Computed values

With TM, we obtain for NaCu2Ag3Cl6 [C2] (remark: doubtful: it includes the strain energy of another functional's geometry) a formation energy referenced to the P4̄m2 phases of CuAgCl₂ and NaAgCl₂ of 1.481 meV/atom.